## ZrSnO4 [No. 13]
DFT (r2SCAN) results
remark: the crystal is unstable
energy cost of O2 loss: 5.37 eV per molecule

## LiCuO2 [No. 12]
DFT (r2SCAN) results
remark: the crystal is unstable
energy cost of O2 loss: 1.18 eV per molecule